Calculated properties

According to PBEsol on HSE06 geometries, Te on a lattice site (Te_{Si}) in diamond cubic Si (charge +1, spin 1/2, about Td symmetry, nucleus: Si with 4 Si at 2.36 Å, 4.26 Å from the atom with the most spin, mean of 12 alike) (remark: probably depends on the cell's size; sensitive to the k-mesh) has an integrated spin magnetization in the atom's Voronoi volume of 0.002 electrons.